Calculated properties

Task: estimate the r2SCAN+rVV10 result for cubic PdGa(100) on a hexagonal MgMoN2(0001) substrate.
Answer: shortest film–substrate distance 2.61 Å and interfacial dipole shift 1.16 eV

Task: estimate the r2SCAN+rVV10 result for cubic Li(100) on a hexagonal NbSi2(10-10) substrate, fit 3.
Answer: work of separation (WoS) 2.23 J/m², shortest film–substrate distance 2.39 Å and contact potential difference (CPD) -1.40 eV

Q: What does r2SCAN+rVV10 with HSE06 band edges give for the rhombohedral Ge4As2Te7(0001)/cubic PbS(111) heterointerface?
A: The VBO (Ge4As2Te7 − PbS) is -0.178 eV.

Task: estimate the HSE06 with r2SCAN's spin-orbit shift result for the 2D heterostructure MoTeSe/InSe.
Answer: calculated band gap of InSe 2.39 eV and calculated band gap of MoTeSe 1.59 eV